First-principles data

Task: estimate the r2SCAN+rVV10 result for ZrCp(NMe2)3 adsorbed on bare bixbyite In2O3(111) (non-dissociative adsorption, θ = 0.56 nm⁻²).
Answer: length of the shortest adsorbate-to-surface N-In bond 2.31 Å, length of the shortest adsorbate-to-surface Zr-O bond 2.23 Å, largest Zr-N bond length change, adsorbed minus free molecule 0.231 Å, largest Zr-C bond length change, adsorbed minus free molecule 0.095 Å and largest C-N bond length change, adsorbed minus free molecule 0.023 Å